{"formula": "GaSbNAs", "sg": "Pmn21", "xc": "r2SCAN meta-GGA", "remark": "doubtful", "lattice constant a [Å]": 4.110, "lattice constant c [Å]": 5.240}
{"formula": "ScKO2", "sg": "P63/mmc", "xc": "HSE06+BSE", "binding energy of the lowest direct exciton [eV]": 1.026, "energy of the lowest bright exciton [eV]": 4.996, "refractive index at 589 nm with excitons": 1.986}
{"formula": "Sn3Ni2", "sg": "P-3m1", "case": "on the lattice of Ni2In3", "xc": "DFT (PBEsol)", "remark": "without LO-TO splitting", "highest zone-center phonon frequency [cm⁻¹]": 193}
{"formula": "CrSi2-type TaGe2", "xc": "PBEsol+SOC", "density of states within about 0.2 eV of the Fermi level [states/eV per atom]": 0.370}